Simulation summary

PBEsol run on Bi1 O6 Pb2 Ru1, (001)-oriented slab, ~8 Å thick, indexed on the ordered crystal's axes, outermost Pb replaced by Sn finished: mean nearest-neighbour distance = 2.028 Å, thickness excluding van der Waals radii = 7.391 Å, distance from a substituent to the closest unsubstituted atom of the slab = 2.134 Å
PBEsol run on Ga2 O7 Si2 in P2_1/c, No. 14 finished: bulk modulus B_0 = 121 GPa
r²SCAN run on Co2 Ni2 Pd1 in R3m, No. 160, substitutional Li on the Pd site, 14.3% Li substitution finished: D(E) averaged from about 0.4 eV below to about 0.4 eV above E_F = 0.980 states/eV per atom, spin polarisation near the Fermi level = -72.27 %, M_tot per cell = 37.74 Bohr magnetons, maximum local spin moment = 1.994 Bohr magnetons
r²SCAN run on Pt2CoCu4 in C2/m finished: cell volume per atom = 13 Å3/atom
PBEsol run on Co2 Ga2 Ge1 in P-3m1, No. 164, (10-10)-oriented surface, 13.7 Å thick film finished: D(E) averaged from about 0.2 eV below to about 0.2 eV above E_F = 0.759 states/eV per atom
PBEsol run on C5 Cr1 Mo2 N1 Nb3 in Cm, No. 8 (remark: not the ground state) finished: cell volume per atom = 11 Å3/atom
HSE06 run on Al4 Ca1 Ir1 Si2 in P4/mmm, No. 123, substitutional Sr on the Ca site, 1 in every 4 substituted finished: ΔE_sub = -0.1 eV
r²SCAN+SOC run on Au2Ag in Pnma, (100) surface, 11.6 Å film finished: D(E) averaged from about 0.2 eV below to about 0.2 eV above E_F = 0.315 states/eV per atom
PBEsol run on Ru2Co5Cu5 in P3m1, Ni substituting for Cu (site 3 of 5), 6.67% Ni finished: cell length a = 2.542 Å, c = 24.41 Å, average bond length at the dopant site (12 nearest neighbors) = 2.524 Å, change in average atomic volume = -0.193 %
mBEEF run on In2GaP2Sb in Imm2, (010) surface, 18.8 Å film finished: calculated E_g (direct) = 0.941 eV
LDA run on Ca2PbI6 in P-31m, sheet, 2 layers finished: electron affinity = 3.3 eV
SOGGA run on Ni6Zn2Ge in P-62m, neutral Ni vacancy (13-fold site), 27-atom cell, from the pure elements (remark: doubtful: it includes the strain energy of another functional's geometry) finished: energy of formation = 1.5 eV
r²SCAN run on F16 Ge1 Si1 Sr4 in C2/m, No. 12 finished: ΔE_f = -3.7 eV atom⁻¹
BEEF-vdW run on Zr2AuAg in P4mm (remark: doubtful: it includes the strain energy of another functional's geometry) finished: ΔE_f = -0.3 eV atom⁻¹
HSE06 run on Ag2 Cr1 O2 in P-3m1, No. 164, neutral Cr vacancy defect, vs. pure elements, 35 atoms/cell (remark: doubtful: it includes the strain energy of another functional's geometry) finished: energy of formation = 7.2 eV
LDA run on Ca2 H6 Ru1 in Fm-3m, No. 225 finished: ΔE_f = -0.8 eV atom⁻¹
r²SCAN run on Ag1 Fe2 S3, (001)-oriented slab, t ≈ 11 Å, outermost S atoms replaced with Te (remark: doubtful) finished: net magnetization = 0.5 μB/atom
r²SCAN run on S1 Se1 Ti1, two-dimensional (2D) nanosheet (remark: doubtful) finished: vacuum work function = 5.5 eV
r²SCAN+SOC run on S6 Sc5 Y1 in C2/m, No. 12, (010)-oriented surface, 5.5 Å thick film finished: E_surf = 1.1 J/m2
PBEsol run on Ni3 Sr2 in P-3m1, No. 164, (10-10)-oriented surface, 10.5 Å thick film (remark: doubtful: the cells may be in different spin or electronic states, so their differences needn't come from the stated change) finished: E_surf = 1.2 J/m2
r²SCAN+SOC run on Mo4 Ta2 Ti1 W2 in C2/m, No. 12 finished: D(E) averaged from about 0.2 eV below to about 0.2 eV above E_F = 0.547 states/eV per atom
PBEsol run on Cd2 S1 Se4 Zn3 in R3m, No. 160, neutral Zn vacancy defect (site 1 of 3), vs. pure elements, 30 atoms/cell (remark: doubtful) finished: energy of formation = 3.2 eV
BLYP run on Hf6 Rh1 Sn2 in P-62m, No. 189, substitutional Sc on the Hf site (13-fold site), 1 in every 18 substituted (remark: doubtful: it includes the strain energy of another functional's geometry) finished: ΔE_sub = -0.4 eV
PBEsol run on ScAgP2Se6, S substituting for Se in a sheet, 1 in 18 finished: ionization potential (IP) = 5.6 eV